Within PBEsol, TiBiFe2O6 (#146) (+0.8% uniaxial strain along [1-100]) (remark: not the ground state) is found to have a net spin moment of 0.90 μ_B/atom. Within PBEsol, FeGa2Te4 (#111) is found to have a net spin moment of 0.00 μ_B/atom. Within PBE, ReFeAs (#189) (at 5 GPa) is found to have a net spin moment of 0.09 μ_B/atom. FePt2Ni (#123) (+2% biaxial strain in the (110) plane) was studied in PBEsol, where its net spin moment equals 1.20 μ_B/atom.